Computed values

We ran PBE on CsAuI2Cl (I4/mmm) and found that its mean electron effective mass is 0.21 m_e. We ran LDA on a 2D slab of BiSb3Se2Te4 (Cm) (layer count 1) and found that its electron affinity is 4.54 eV. We ran PBEsol on a S substitutional on P (SP) in AlGaPSb (R3m) (1-in-7 replacement) and found that its substitution energy is 0.37 eV. When AlAs2Ga3P2 (Pm) is calculated with PBEsol, the density is 4.343 g/cm³, the mean distance to the nearest neighbour is 2.382 Å, the lattice constant a is 6.451 Å, the lattice constant b is 3.916 Å, the lattice constant c is 6.782 Å and the β of the conventional cell is 90.00 °.